{"compound": "restructured form of amorphous Al2O3 with OH", "system": "recoil ejection of OH from the surface, single trajectory, recoil energy 7.591 eV, whole OH group kicked along the outward surface normal, 1 O–Al bond to the surface, group's O atom 0.41 Å below the topmost atom, 1.11 nm² cell, 0 K", "method": "r²SCAN molecular dynamics", "remark": "a learned potential made the glass", "gain in potential energy (at 5.96 fs) [eV]": 1.23, "gain in potential energy (at 12.73 fs) [eV]": 2.93, "gain in potential energy (at 20.79 fs) [eV]": 4.29, "gain in potential energy (at 29.79 fs) [eV]": 5.29, "gain in potential energy (at 43.29 fs) [eV]": 5.95, "gain in potential energy (at 58.29 fs) [eV]": 6.27}
{"compound": "ferroelectric orthorhombic HfO2", "system": "La–La defect pair (La(Hf)–La(Hf)), charge -1, spin 1/2, about C1 symmetry, nucleus: Hf with 7 O at 2.10 to 2.15 Å, 2.13 Å from the atom with the most spin", "method": "HSE06 hybrid DFT", "remark": "this charge is never the stable one; the defect's images may have set the spin's place; the electron may be partly the host's own", "net spin on the atom (in its Voronoi cell) [electrons]": -0.007, "net p spin on the atom (in its PAW sphere) [electrons]": -0.001, "net d spin on the atom (in its PAW sphere) [electrons]": -0.006}
{"compound": "an extra W atom in amorphous Zr2Al2O7", "system": "charge +5, mean over cells", "method": "r²SCAN+rVV10 on r²SCAN geometries", "remark": "not checked against measurements; a learned potential made the glass; a saddle is unconfirmed; a lower path may be missing", "barrier to migrate 10 Å from its lowest site [eV]": 8.00}
{"compound": "HfZrO4", "space_group": "Pc", "system": "C–Si defect pair (C(O)–Si(Hf)), polar orthorhombic phase, Hf and Zr in alternate (001) planes, charge -1, spin 1/2, on the O site with 2 Hf and 2 Zr at a mean 2.19 Å, about C1 symmetry, nucleus: O with 2 Hf at 2.07 to 2.12 Å and 1 Zr at 2.14 Å, 4.39 Å from the atom with the most spin", "method": "DD-PBE0 on HSE06 geometries", "remark": "this charge is never the stable one", "isotropic ¹⁷O hyperfine coupling a [MHz]": -8.71, "axial ¹⁷O hyperfine coupling b (A∥ = a + 2b) [MHz]": -2.30, "quadrupole coupling eQVzz/h of ¹⁷O [MHz]": 1.67, "net spin on the atom (in its Voronoi cell) [electrons]": 0.013}